Crystal; Case; Method; Shortest Ir(adsorbate)–Ir(surface) bond length [angstrom]; Closest O(ads)–Ir(surf) contact [angstrom]; Closest C(ads)–Ir(surf) contact [angstrom]; Longest C-C bond length in the adsorbate [angstrom]; Longest intra-adsorbate C-O bond length [angstrom]; Ir–O bond length in the adsorbate [angstrom]
Ir(CH3C(O)CC(CH3)O)(cod) adsorbed on Ir(111); cod: 1,5-cyclooctadiene; rev-vdW-DF2; 2.62; 2.09; 2.10; 1.54; 1.31; 2.14